Computed values

r²SCAN run on intermetallic Zr4NbAu3 [No. 123] finished: density of electronic states g(E) within roughly 0.4 eV on either side of the Fermi level = 1.046 states/eV per atom